Computed values

Q: What does r2SCAN+U give for CrErO4 (I41/a)?
A: The modulus of rigidity is 65.7 GPa, the E is 174 GPa, the Poisson coefficient is 0.33, the mass per unit volume is 6.87 g/cm3, the bulk modulus under hydrostatic loading is 165 GPa and the universal anisotropy factor A_U is 0.55.

Q: What does DFT (r2SCAN) give for Ga4Ag2Y3 (C2/m)?
A: The Y 4d contribution to N(E_F) in states per eV per Y atom is 0.75, the Ag 4d contribution to N(E_F) in states per eV per Ag atom is 0.060, the Ga 4s contribution to N(E_F) in states per eV per Ga atom is 0.021 and the Ga 4p contribution to N(E_F) in states per eV per Ga atom is 0.21.

Q: What does r2SCAN shifted to the HSE06 gap + SOC give for uranyl fluoride (UO2F2) (R-3m)?
A: The direct optical absorption onset E_onset at 1 μm⁻¹ is 4.83 eV, the theoretical absorption onset energy minus bandgap is 0.39 eV, the direct optical absorption onset E_onset at 10 μm⁻¹ is 6.83 eV, the 589 nm absorption coefficient due to k-conserving transitions is 0.00 per μm and the ideal solar cell efficiency for a 0.5 μm thick absorber with direct absorption only is 0.0 %.

Task: estimate the DFT (r2SCAN) result for InV4C2P (P-6m2).
Answer: ε_2^inter(3 eV) 15 and ε_2^inter(5 eV) 13

Task: estimate the DFT (r2SCAN) result for Al2Ca3Ge3 (Pnma).
Answer: electronic DOS at the Fermi energy 0.034 per eV per atom

Q: What does DFT (r2SCAN) give for NpTlRb2O6 (I4/mmm)?
A: The electron occupation of the 6d subshell per neptunium atom is 1.8, the VBM-referenced center of mass of the occupied Np 6d partial DOS is -3.13 eV, the electron occupation of the 5f subshell per neptunium atom is 3.6, the VBM-referenced center of mass of the occupied Np 5f partial DOS is -2.09 eV, the electron occupation of the 2p subshell per oxygen atom is 4.7 and the VBM-referenced center of mass of the occupied O 2p partial DOS is -1.93 eV.

Task: estimate the r2SCAN+rVV10 result for C15H18O3S (P21).
Answer: minimum carbon–hydrogen bond distance d_min 1.08 Å, minimum carbon–oxygen bond distance d_min 1.21 Å, nearest-neighbour C–C distance 1.39 Å and minimum oxygen–sulfur bond distance d_min 1.45 Å

Task: estimate the DFT (r2SCAN) result for PmPr2K3O6 (C2/m).
Answer: electron occupation of the 3p subshell per potassium atom 6.0, VBM-referenced center of mass of the occupied K 3p partial DOS -12.19 eV, electron occupation of the 5d subshell per praseodymium atom 1.3, VBM-referenced center of mass of the occupied Pr 5d partial DOS -1.41 eV, electron occupation of the 5d subshell per promethium atom 1.3 and VBM-referenced center of mass of the occupied Pm 5d partial DOS -1.40 eV

Task: estimate the DFT (r2SCAN) result for Pd4Cu3In (I4/mmm).
Answer: unscreened intraband plasma energy 5.56 eV, lowest bare plasma energy over all polarisations 5.28 eV, localised surface plasmon Q factor (−ε_1/ε_2) for 633 nm light 0.46, percentage of solar radiation absorbed by an opaque slab 35 %, luminous transmittance T_lum for a 10 nm thin film 27 % and spectral width of the hyperbolic regime 0.00 eV

Q: What does DFT (r2SCAN) give for ZnNiTi (Cmcm)?
A: The electronic DOS at the Fermi energy is 0.48 per eV per atom.

Task: estimate the r2SCAN+rVV10 result for CsIn2Br4 (C2).
Answer: minimum indium–bromine bond distance d_min 2.66 Å and minimum cesium–bromine bond distance d_min 3.58 Å

Task: estimate the DFT (r2SCAN) result for V4YEu3O16 (C222).
Answer: minimum vanadium–oxygen bond distance d_min 1.71 Å, minimum yttrium–oxygen bond distance d_min 2.32 Å and minimum europium–oxygen bond distance d_min 2.34 Å

Q: What does r2SCAN shifted to the HSE06 gap give for NpAcYO6 (P-31c)?
A: The refractive index extrapolated to infinite wavelength is 1.97, the high-frequency relative permittivity is 3.87, the n(589 nm) is 2.01, the Δn(λ → ∞) is 0.108, the birefringence value (Δn) at λ = 589 nm is 0.117 and the Abbe coefficient is 31.

Q: What does r2SCAN+U give for RuCoBaO5 (P-1)?
A: The elastic tensor component C45 is 8.4 GPa, the elastic tensor component C46 is 9.9 GPa and the elastic tensor component C56 is 4.7 GPa.

Task: estimate the DFT (r2SCAN) result for BaCu2Al5 (Immm).
Answer: worst-axis resistivity scaling figure of merit ρ_0 × λ 24.5 ×10⁻¹⁶ Ω m²

Q: What does DFT (r2SCAN) give for TaFeGa (Imma)?
A: The R at λ = 450 nm is 48 %, the R at λ = 550 nm is 50 %, the R at λ = 633 nm is 54 % and the R at λ = 650 nm is 54 %.

Task: estimate the DFT (r2SCAN) result for Ti2RhNa3S6 (C2/m).
Answer: hole effective mass along the c axis 0.82 m0, effective hole mass m_h along the reciprocal axis a* 1.9 m0 and m_h* (∥ b) 2.4 m0

Q: What does DFT (r2SCAN) give for V7Cu2S12 (P-1)?
A: The net magnetization is 0.44 T and the spin polarization at the Fermi level is 100 %.

Task: estimate the r2SCAN+rVV10 shifted to the HSE06 gap result for C17H13N3OS (P21/m).
Answer: theoretical absorption onset energy minus bandgap 0.12 eV, direct optical absorption onset E_onset at 10 μm⁻¹ 2.96 eV, 589 nm absorption coefficient due to k-conserving transitions 0.00 per μm and ideal solar cell efficiency for a 0.5 μm thick absorber with direct absorption only 8.3 %

Task: estimate the DFT (r2SCAN) result for Al2Pd9Sr (I41/amd).
Answer: volume 16.6 Å3/atom

Q: What does DFT (r2SCAN) give for La2Pd4GaP3 (P-4m2)?
A: The modulus of rigidity is 44.3 GPa, the E is 119 GPa, the Poisson coefficient is 0.34, the mass per unit volume is 7.89 g/cm3, the bulk modulus under hydrostatic loading is 126 GPa and the universal anisotropy factor A_U is 0.37.

Q: What does DFT (r2SCAN) give for KCoZnH6 (P312)?
A: The formation enthalpy is -0.16 eV/atom.

Q: What does r2SCAN shifted to the HSE06 gap give for MgLi2Si (P-43m)?
A: The 589 nm absorption coefficient due to k-conserving transitions is 2.5 per μm and the ideal solar cell efficiency for a 0.5 μm thick absorber with direct absorption only is 10.2 %.

Task: estimate the DFT (r2SCAN) result for Au2Cu9Ni (P-1).
Answer: nearest-neighbour Cu–Cu distance 2.46 Å, minimum nickel–copper bond distance d_min 2.53 Å and minimum copper–gold bond distance d_min 2.56 Å

Task: estimate the r2SCAN + SOC result for C10H8O3 (P-1).
Answer: spin splitting of the valence band 0.00 meV, spin-splitting coefficient α_VB 0.00 eV Å, conduction-band spin splitting 0.00 meV and conduction-band spin-splitting constant α 0.00 eV Å

Task: estimate the DFT (r2SCAN) result for magnesium metaphosphate (MgP2O6) (C2/c).
Answer: elastic tensor component C46 -11.0 GPa

Task: estimate the r2SCAN + SOC result for BaGeP2 (I-42d).
Answer: spin splitting of the valence band 0.00 meV and conduction-band spin splitting 1 meV

Q: What does r2SCAN + SOC give for Ba3PN (P63/mmc)?
A: The r2SCAN+SOC band gap is 1.07 eV.

Task: estimate the r2SCAN+rVV10 result for PtBa2 (R-3m).
Answer: worst-axis resistivity scaling figure of merit ρ_0 × λ 41.1 ×10⁻¹⁶ Ω m²

Task: estimate the r2SCAN+U result for vanadium(IV) carbonate (V(CO3)2) (P21/c).
Answer: elastic tensor component C11 146 GPa, elastic tensor component C12 16.4 GPa, elastic tensor component C13 9.0 GPa, elastic tensor component C22 18.8 GPa, elastic tensor component C23 32.1 GPa and elastic tensor component C33 146 GPa

Q: What does hybrid DFT (HSE06) give for KTlIrF6 (P-31c)?
A: The largest unsigned sphere-projected magnetic moment among iridium sites is 0.54 μB.

Task: estimate the DFT (r2SCAN) result for Pd5Mg2As (Pbam).
Answer: bulk modulus B_0 137 GPa